DFT results

bare Ir(111), surface Ir atom (bonded to 9 Ir, and to Si of the adsorbate; 0.1 Å above the adsorbate-free surface's top heavy atom) beside reacted trisilylamine (split into H3NSi3 (on Ir) and 6 × H (on Ir)), coverage 0.98 per nm² / PBEsol ΔSCF on r²SCAN+rVV10 geometries (remark: its lab check passed, but had no case like this; other products may be lower) / core-level Ir 4f7/2 binding energy (from the Fermi level, calibrated to one measured line) 60.45 eV / core-level Ir 4f7/2 binding-energy shift (relative to the substrate's own line) -0.36 eV